Simulation summary

Compound  Space group  System  Theory  Remark  Result
SnGeSi2O8  Pmmm  -  LDA  -  theoretical bandgap 1.75 eV
SeV  #225  initial structure: rock salt  PBEsol  not the ground state  net magnetic moment μ 1.36 μB per atom